Compound & Space group & Method & Remark & Energy of mixing from Cu2GeSSe2 and Cu2GeSTe2 in the Imm2 structure [meV/atom] \\
\hline
Cu4Ge2S2Te3Se & #1 & rMS-RPBEl & doubtful: it includes the strain energy of another functional's geometry & 6.931 \\